Simulation summary

aqueous [WOF3(OH)2]²⁻, octahedral, doublet / ωB97M-V/SMD//B3LYP-D4 with 12 explicit outer waters / summed IAO partial charge of the outer waters -0.15 e
Sc(HSO4)(H2O)6²⁺ (aq), capped octahedral, singlet, ligand bound by 1 sulfuryl O, protonated at sulfuryl O; ligand, in any protonation state: sulfate / ωB97M-V/SMD//B3LYP-D4 with 12 explicit outer waters / summed IAO partial charge of the outer waters 0.82 e
aqueous [Fe(C6H9N3O2)(OH)(H2O)3]²⁺, octahedral, sextet, ligand bound by 1 carboxyl O and 1 ring N, protonated at amine N and ring N; ligand, in any protonation state: L-histidinate / ωB97M-V/SMD//B3LYP-D4 with 12 explicit outer waters / summed IAO partial charge of the outer waters 0.35 e
[Ru(C2H5O7P2)(OH)(H2O)2](aq), octahedral, triplet, ligand bound by 1 alcohol O and 2 phosphoryl O, protonated at phosphoryl O ×2; ligand, in any protonation state: 1-hydroxyethane-1,1-diphosphonate / ωB97M-V/SMD//B3LYP-D4 with 12 explicit outer waters / summed IAO partial charge of the outer waters 0.28 e
aqueous [VO(SO4)(H2O)4], octahedral, doublet, ligand bound by 1 sulfuryl O; ligand, in any protonation state: sulfate / ωB97M-V/SMD//B3LYP-D4 with 12 explicit outer waters / summed IAO partial charge of the outer waters 0.26 e